Computed values

At the PBEsol level, neutral antisite molybdenum on the titanium sublattice in CMo6N3Ti2 (C2, no. 5) (36-atom supercell, elemental reference states) shows a defect formation energy of 1.32 eV.
At the r²SCAN level, Au4Pt5 (I4/mmm, no. 139) shows an energy of formation of 0.05 eV per atom.
At the HSE06 level, a (11-20) slab of MgO3Zr (R-3, no. 148) (10.7 Å thick layer) shows a calculated band gap of 5.02 eV.
At the HSE12s level, the (10-10) surface of Mg2NiSi (P63/mmc) (3.5 Å film) shows a calculated band gap of 0.00 eV.
According to r²SCAN, Sr5Zn6 (C2/m, no. 12) has a lattice constant a of 4.577 Å, a lattice constant b of 31.60 Å and a lattice constant c of 4.523 Å.
At the r²SCAN level, a neutral O interstitial in Cu6SnO8 (Fm-3m) (30-atom cell) shows a density of states within about 0.4 eV of the Fermi level of 0.528 states/eV per atom.
At the PBEsol level, 2Ha-Se2Ta shows a density of states within about 0.4 eV of the Fermi level of 0.659 states/eV per atom.
At the PET-OMAD-S+D3(BJ) (machine-learned potential) level, a two-dimensional structure of Ga3In5Se6Te2 (Cm, no. 8) (2 monolayers) shows a cleavage energy of 0.49 J/m².
At the r²SCAN level, a (001) slab of Au2I4RbTl (I222, no. 23) (4.3 Å thick layer) shows a surface energy of 0.09 J/m².
According to HISS, Cu3AsSe4 (I-42m) has a density of states within about 0.4 eV of the Fermi level of 0.006 states/eV per atom.
At the HSE06 level, the (010) surface of BiIn2GaS6 (P21/m) (5.7 Å film) shows an ionization potential of 6.62 eV.
At the r²SCAN level, the (100) surface of Ba6Mg2In (Fmmm) (12.1 Å film) shows a work function of 2.49 eV.
At the r²SCAN+D4 level, the (11-20) surface of La2BiTe (R-3m) (4.6 Å film) shows a density of states within about 0.2 eV of the Fermi level of 0.758 states/eV per atom.
According to PBEsol, Pt substituting for Ir in IrAg2Zn5 (C2/m) (1 in 4) has a density of states within about 0.4 eV of the Fermi level of 0.287 states/eV per atom.
At the HSEsol level, a (010)-cut slab of CoNi3Pt3 (slab thickness of about 7 Å, indexed in the ordered cell, Pt atoms nearest the surface replaced with Pd) shows a net moment of 0.85 μB per atom.
At the GAM level, Au3CuGa2 (Pmmn) shows a calculated band gap of 0.00 eV.
At the rVV10 level, Co3MgTi2 (P4/mmm, no. 123) shows a density of states within about 0.4 eV of the Fermi level of 0.630 states/eV per atom, a spin polarisation near the Fermi level of 31.61 % and a largest spin moment on one atom of 0.817 μB.
According to vdW-DF-C09, AuC2SiTa4 (P-6m2, no. 187) has a density of states within about 0.4 eV of the Fermi level of 0.426 states/eV per atom.
According to AM05, substitutional sodium in fcc Au (sublattice concentration 1/27) (remark: doubtful) has a density of states within about 0.4 eV of the Fermi level of 0.290 states/eV per atom.
At the r²SCAN+D3(BJ) level, niobium at the tungsten position (site 3 of 3) in ReSe8W3 (Pmm2, no. 25) (sublattice concentration 1/6) shows a density of states within about 0.4 eV of the Fermi level of 0.287 states/eV per atom.
According to HSE06, barium at the lanthanum position in GaLa2Pt3Si4 (C222, no. 21) (sublattice concentration 1/6) has a substitution energy of 1.91 eV.
At the HSE06 level, Ni3Pt3Al2 (Fmmm) (remark: doubtful: the cell isn't fully relaxed) shows a volume of 13.2 Å³ per atom.
According to LDA, a (10-10) slab of AuBi2Sb (R-3m, no. 166) (3.7 Å thick layer) (remark: doubtful) has a density of states within about 0.2 eV of the Fermi level of 0.430 states/eV per atom.
According to HSE06, Ga3Sc5 (C2/m, no. 12) has a density of states within about 0.4 eV of the Fermi level of 0.552 states/eV per atom.